Calculated properties

* SrNiSeO6 (P312), at 2 GPa: DFT (PBEsol) volume 12.1 Å³/atom
* NbAs (niobium arsenide) (I4$_1$md), (100) plane strained biaxially by +2.4%, remaining dimensions unchanged: r2SCAN meta-GGA mean distance to the nearest neighbour 2.665 Å, shortest distance from As to its first shell of neighbours 2.662 Å, longest distance from As to its first shell of neighbours 2.676 Å
* CdGe$_2$Br$_6$ (C2/m): DFT-LDA formation energy -0.93 eV/atom
* TaPd2Ni (P4/mmm): r2SCAN+SOC net magnetic moment 0.18 μB/atom
* Sr2ScSbO6 (I4/m), -0.8% biaxial strain in the (110) plane: HSE06 hybrid DFT computed smallest direct gap 5.760 eV
* Y3AsTe2 (P-3m1): PET-OMat-S (machine-learned potential) formation energy -1.45 eV/atom
* LaYGeSe (R3m): PET-MAD-S 1.6 (machine-learned potential) shear modulus (Hill average) 35.77 GPa, Young's modulus (Hill average) 88.93 GPa, elastic constant C11 101.3 GPa, elastic constant C12 28.97 GPa, elastic constant C13 39.79 GPa, elastic constant C33 99.94 GPa
* Zn$_3$SSe$_2$ (I-4m2), (001) in-plane biaxial strain of +1.6%: HSE06 hybrid DFT computed smallest direct gap 2.584 eV
* PdNiSn$_4$ (P4/mmm), P = 6 GPa: HSE06 hybrid DFT computed band gap 0.00 eV
* Mg$_2$ZnCdTe$_4$ (Pm), (001) in-plane biaxial strain of +1.2%: DFT (PBEsol) (remark: without LO-TO splitting) highest zone-center phonon frequency 254 cm-1
* BaAlGaO$_4$ (Cc): r2SCAN meta-GGA static dielectric constant 10.5
* NaAgIn$_2$S$_4$ (I-4): HSE06 hybrid DFT lowest optical phonon at the zone centre (negative if imaginary) 51.14 cm⁻¹
* Hf$_2$CGe (R3m): DFT (PBEsol) formation energy -0.86 eV/atom
* Ca$_4$SnTe$_5$ (I4/mmm): MACE-MPA-0 (machine-learned potential) lowest optical phonon at the zone centre (negative if imaginary) 14.63 cm⁻¹
* MgCdTe2 (R3m), -3% uniaxial strain along [0001], other dimensions held: GLLB-SC computed smallest direct gap 2.312 eV
* MgCdSSe (P3m1), (0001) in-plane biaxial strain of -1.5%: r2SCAN meta-GGA (remark: without LO-TO splitting) highest zone-center phonon frequency 321 cm-1
* BSiSbN$_4$ (R3): DD-RSH-CAM computed band gap 5.00 eV
* CoFe$_7$ (Fm-3m): HSE06 hybrid DFT density of states within about 0.2 eV of the Fermi level 0.656 states/eV per atom, spin polarisation near the Fermi level -63.50 %, largest spin moment on one atom 3.186 μB
* SrCa5Se6 (C2/m): v2-sregTM hole mass (harmonic mean over directions) 0.438 m_e
* MgZnHg2S4 (I-42m): r2SCAN meta-GGA (remark: without LO-TO splitting) highest zone-center phonon frequency 335 cm-1
* NbZrC (P3m1): PET-MAD-S 1.6 (machine-learned potential) (remark: without LO-TO splitting) highest zone-center phonon frequency 542 cm-1
* BePb3STe3 (R3m): DFT (PBEsol) mean electron effective mass 1.43 m_e
* Ca$_2$MnNi$_2$ (C2/m): DFT-LDA net magnetic moment 0.00 μB/atom
* CuHg$_2$As$_2$O$_8$ (P-1): DFT (PBEsol) (remark: doubtful: two programs disagree under PBEsol) volume 14.6 Å³/atom